Computed values

According to r2SCAN on r2SCAN+rVV10 geometries, a C atom (bonded to H and 2 C; one of 5 alike) of intact adsorbed benzaldehyde on a-Al2O3 with OH coverage of 7.2 nm⁻² (coverage 0.90 per nm²) (remark: one small patch, and a learned potential made the glass; the surface is metastable, as it has a lower form) has a net Bader charge of the carbon atom in the ground state of -0.02 e and an initial-state C 1s CLS range over like atoms (max − min) of 0.42 eV. At the r2SCAN with semicore states level, an O atom (bonded to 3 Ga at 1.83 to 1.90 Å) in amorphous indium-gallium oxide (1:5 In:Ga) (defect-free, quenched sample 2) (remark: such values missed their lab check; a learned potential made the glass) shows a ¹⁷O quadrupolar coupling constant C_Q of 5.67 MHz.